| crystal | symmetry | case | method | remark | result |
|---|---|---|---|---|---|
| β-silicon nitride | - | defect pair of a Ti-for-Si substitution and a H interstitial, M_tot = 0 μ_B at q = +1, M_tot = 1 μ_B at q = 0, metastable state at q = 0 | DFT-r2SCAN | such values missed their lab check | PL band width W(0 K) for electron capture by the +1 state 0.56 eV; PL band width W(0 K) for hole capture by the 0 state 0.57 eV |
| monoclinic HfO2(-111) with a hydroxylated surface: terminal OH 2.3 nm⁻², bridging OH 2.3 nm⁻², H2O 2.3 nm⁻² | - | reaction O-H* + AlMe3 → O-AlMe2* + CH4 (first ligand exchange), slab model with a 1.31 nm² lateral cell | RPBE//r2SCAN+rVV10 | r2SCAN+rVV10 missed its lab check on barriers | ΔE‡ measured from the infinitely separated reactants 0.00 eV; backward barrier from the adsorbed products 2.16 eV |
| m-zirconia | - | defect pair of a Ge-for-Zr substitution and a Mg-for-Zr substitution, charge -2, atom: O with 1 Ge at 1.83 Å, 1 Mg at 2.12 Å and 1 Zr at 2.12 Å, 1.8 Å from the defect | DFT-r2SCAN | - | QTAIM atomic charge of O in the ground state -1.35 e; Bader charge difference Δq of O (defective minus pristine crystal) -0.05 e |
| hydrogen-covered AlN(000-1) | - | reaction GaCl(g) + H* → GaHCl* (insertion in a surface bond) at a surface N atom, H on three of every four top atoms, 1.00 nm² cell | r2SCAN+rVV10 | - | vibrational zero-point contribution to the energy barrier from the adsorbed state -0.16 eV; zero-point energy correction to the transition-state energy relative to the separated reactants -0.14 eV; ZPE correction to the pre-reaction adsorption energy 0.02 eV; ZPE(product) − ZPE(separated reactants) -0.07 eV |
| diamond cubic Si | Fd-3m | Au on Si's site next to Se on Si's site, net spin 2 μB at charge +1 and 1 μB at charge 0 | HSE06 + one-dimensional multiphonon theory | the spin is unsure; from an extrapolated curve; such values missed their lab check badly, and real capture can be far faster | hole capture cross-section σp at room temperature via direct multiphonon emission, defect charge q = 0 before capture 8.1e-17 cm²; hole capture cross-section σp at 150 K via direct multiphonon emission, defect charge q = 0 before capture 2.1e-18 cm²; hole capture cross-section σp at 450 K via direct multiphonon emission, defect charge q = 0 before capture 4e-16 cm²; direct multiphonon rate coefficient for hole capture at room temperature into the defect with initial charge q = 0 1.3e-09 cm³/s; activation energy of the hole capture cross section near 300 K for charge state 0 0.12 eV |
| HfO2/SiO2/Si0.75Ge0.25(001) (channel strained to Si) | - | Si atom (bonded to 3 Si at 2.34 to 2.42 Å; 2.3 Å from the defect's centre; 3.1 Å into the Si0.75Ge0.25 from the Si0.75Ge0.25/SiO2 interface at the channel's upper face) at a Si vacancy (charge -1; spin moment 1 μB; 1.7 Å into the Si0.75Ge0.25 from the Si0.75Ge0.25/SiO2 interface at the channel's upper face) in a stack | HSE06 ΔSCF | atoms' shifts narrowly missed their lab check; one small model of the interface; the alloy is an ordered stand-in; the mean of any spin-split line; atoms move off their sites; includes a move of the unpaired electrons, which photoemission may not show; the frozen core made Si's shifts 12% too large in test molecules | defect-induced shift in the Si 2p binding energy of the same atom -0.98 eV |
| SiHCl2 on NiSi(111) with mixed Ni/Si termination and an iPr-dad precoverage of 0.6 per nm² | - | 1.54 nm² cell, iPr-dad: 1,4-diisopropyl-1,4-diazabutadiene | optB88-vdW//rev-vdW-DF2 | the same calculation in rev-vdW-DF2 missed its lab check on clean surfaces | formation energy taking HCl(g), SiH4(g) and H2(g) as reference states -2.95 eV |
| HCOOH* → COOH* + H* on Ru(10-15) precovered with 0.6 cymene nm⁻² | - | 1.69 nm² cell, cymene: p-cymene | optB88-vdW//rev-vdW-DF2 | not checked against measurements; an adsorbed state may be short-lived; the search may have missed a lower arrangement of the layer | ΔrE for separately adsorbed species -0.57 eV |
| alpha-Ga2O3 | R-3c | B on Ga's site, charge +4, B relaxed off the site | DFT-r2SCAN | - | distance of the boron atom from its nominal lattice position 0.97 Å |
| an O vacancy with added H near the interface of amorphous Al2O3 on amorphous SiO2 | - | 2.6 Å into the amorphous Al2O3 from interface 1 | DFT-HSE06 | one site in one model; a metastable level; the glass itself may hold the carrier; the passivant doesn't stay bonded at the defect; includes a wider rearrangement of the stack; its depth differs with its charge; this method missed its lab check | thermodynamic charge-state transition energy (+3/+2) measured from the valence band top of amorphous Al2O3 4.60 eV |
| rock-salt MgO:Zr,Li with 1 Zr_Mg and 2 Li_Mg in 16 formula units | - | minimum-energy configuration among those sampled, fully optimized, Cm symmetry, a ≤ b ≤ c in pseudocubic notation | DFT-PBEsol | not checked against measurements | cell parameter a 4.227 Å; b lattice parameter 4.238 Å; lattice parameter c 4.244 Å; V/f.u. 19.01 Å³ |
| amorphous oxide with a metal composition of In:Ga:Zn = 4:1:1 | - | Ga atom (bonded to 4 O; 3.93 Å from the defect) at an O vacancy holding one H (charge -1; as H on metal; the missing O was bonded to 3 In and 1 Zn; nearest metals In at 1.9 Å, Zn at 2.2 Å, In at 2.3 Å, In at 2.5 Å and Ga at 3.2 Å) | DFT-r2SCAN | such values missed their lab check; a learned potential made the glass; it may ionize in a larger cell; metals trap two of the electrons, and in HSE06 such forms are almost never as stable as charge +1 | C_Q(⁷¹Ga) 22.0 MHz; quadrupolar asymmetry 0.47 |
| a regular Ga-O bond near the interface of SiO2 on the polar faces of GaN | - | 0.0 Å into the GaN from interface 1, the Ga face, (0001), of GaN against SiO2, total charge 0, reaction: among the atoms of Ga-O + HF, a step that breaks Ga-O, Ga-F and O-H and forms Ga-F, Ga-O and O-H | r2SCAN + transition-state theory with a kT/h prefactor | one path at one site in one model; a more direct path may be much lower; may include a change elsewhere in the stack; not checked against measurements | lg(kf/s⁻¹), ZPE-corrected, at 125 °C 7.2; lg(kf/s⁻¹), ZPE-corrected, at 400 °C 9.8; log10 of the ZPE-corrected reverse rate constant in s⁻¹ at 125 °C -1.1; log10 of the ZPE-corrected reverse rate constant in s⁻¹ at 400 °C 4.8 |
| indium phosphide | F-43m | substitutional Ni on the In site at a perfect screw dislocation, Burgers vector 1/2⟨110⟩, line along ⟨110⟩, core structure: glide set, reconstructed with a double period, one defect per 16.7 Å of line | HSE06 on r2SCAN geometries | the same calculation in r2SCAN missed its lab check in Si | dislocation binding energy for a Fermi level 0.55 eV above the valence band maximum, positive if attractive 1.00 eV; dislocation binding energy for a Fermi level 1.25 eV above the valence band maximum, positive if attractive 0.22 eV |
| tetragonal strontium titanate | - | Re-for-Ti substitution, charge +2, spin 1/2, about C1 symmetry, nucleus: Sr with 12 O at 2.64 to 2.94 Å, 3.43 Å from the atom with the most spin | DFT-HSE06 | some of the distortion may be the host's own; the isotropic part lacks core polarization | principal HFCC A(⁸⁷Sr), smallest in magnitude -0.33 MHz; ⁸⁷Sr A-tensor principal component (second largest in magnitude) -0.41 MHz; largest-magnitude principal value of the ⁸⁷Sr hyperfine tensor -0.77 MHz |
| ZrO2 (polar orthorhombic, No. 29) doped with Al on 6.25% of cation sites and Cl on 3.12% of anion sites | - | fully relaxed Zr30Al2O62Cl2 supercell, one special quasi-random structure | DFT-HSE06 | not checked against measurements | computed band gap (counting any defect levels) 5.5 eV |
| the reactant complex of the gas-phase ligand exchange RuF5 + Al(C2H5)3 → Ru(C2H5)F4 + Al(C2H5)2F | - | quartet | ωB97X-D3(BJ) | - | distance between the Ru and F atoms whose bond is broken in the reaction 2.07 Å; Mayer bond order of the reaction's scissile Ru–F bond 0.34; distance between the Al and C atoms whose bond is broken in the reaction 1.97 Å; Mayer bond order of the reaction's scissile Al–C bond 1.00; Ru–C separation for the bond created by the reaction 3.31 Å; Ru-C Mayer bond order (bond formed by the reaction) 0.00 |
| amorphous GaF3 | - | ligand transfer F* + SiCl2(CH3)2 → Cl* + SiFCl(CH3)2, which hands Cl to a top Ga atom (originally bonded to 5 F), periodic surface cell, 1.39 nm² in area | rev-vdW-DF2//r2SCAN+rVV10 | r2SCAN+rVV10 missed its lab check on barriers; one site of one small amorphous model | intrinsic activation energy (relative to the adsorbed reactant) 0.30 eV; relative energy of the transition state, with the separated reactants as zero -0.24 eV; backward barrier from the adsorbed product state 0.85 eV |
| a Ge dangling bond (backed by two Ge and one O) near the interface of GeO2 on Ge(001) | - | 0.9 Å into the Ge from interface 1, total charge 0, reaction: Ge-H + NH3 → Ge-NH2 + H2 | HISS + transition-state theory with a kT/h prefactor | one path at one site in one model; the bonds that change differ from those named; an end point may not be fully relaxed; may include a change elsewhere in the stack; more than one step, with one saddle converged; the path dips below its start; not checked against measurements | lg(kf/s⁻¹), ZPE-corrected, at 125 °C -5.5; lg(kf/s⁻¹), ZPE-corrected, at 400 °C 2.2 |
| H at an interstitial site in amorphous In-Ga-Sn oxide (In:Ga:Sn = 4:1:1 at. ratio) | - | EF at CBM, ½H2 as reference state, 155-atom structure no. 3 | DFT-r2SCAN | a learned potential made the glass; not checked against measurements; the trap may ionise in a larger cell; includes a lasting rearrangement of the glass | minimum formation energy across sites in the -1 charge state (O–H configuration with two electrons trapped nearby) -0.01 eV |
| wurtzite gallium nitride | - | defect pair of a Be-for-Ga substitution and a Mn-for-Ga substitution, charge -1, spin 2, about Cs symmetry, nucleus: Ga with 4 N at 1.93 to 1.95 Å, 3.19 Å from the atom with the most spin, mean of 2 alike | DFT-HSE06 | the isotropic part lacks core polarization | gallium-69 hyperfine parameter along the principal axis of weakest coupling 9.21 MHz; intermediate-magnitude principal value of the ⁶⁹Ga hyperfine tensor 10.3 MHz; principal value of A(⁶⁹Ga) with the greatest magnitude 12.0 MHz |
| W-for-Ni substitution at the NiAl(110)‖bcc-Ta(110) coincidence interface | - | one impurity atom per 0.70 nm², near-coincidence match of 2:3 surface cells, in-plane rotation 0°, misfit accommodated by straining the tantalum 0.1% and 0.1% | DFT-r2SCAN | this method missed its lab check; an idealized interface, with no sites tried inside the Ta; the conductor would break within itself first | solute-induced change in the work of separation per solute atom in the Rice-Wang model, solute on the NiAl side after fracture (negative = embrittling) 0.76 eV; solute-induced change in the work of separation per unit area, with the solute left on the NiAl fracture surface 0.18 J m-2 |
| clean Co(0001) | - | surface Co atom (bonded to 9 Co, and to Ta of the adsorbate; 0.1 Å below the adsorbate-free surface's top heavy atom) beside intact adsorbed TaCl5, adsorbed at a surface density of 1.19 × 10¹⁴ per cm² | r2SCAN on r2SCAN+rVV10 geometries | - | atoms-in-molecules (AIM) charge on Co in the ground state -0.23 e; final-state Bader charge of Co, including the core-hole charge -0.28 e; m_spin at the Co site (ground state) 1.50 Bohr magnetons; spin moment on the cobalt atom in the core-hole final state 0.27 Bohr magnetons |
| the reaction MoCp(CO)2(NO)* → MoCp(CO)(NO)* + CO* on Mo(321) precovered with 6.6 CO per nm² | - | 1.67 nm² cell | RPBE//rev-vdW-DF2 | the saddle has no imaginary mode on a rigid slab | reaction barrier measured from the adsorbed reactant 0.17 eV; transition-state energy relative to the gas-phase reactant -1.34 eV; TS energy shift, covered minus clean surface, gas-referenced 1.47 eV |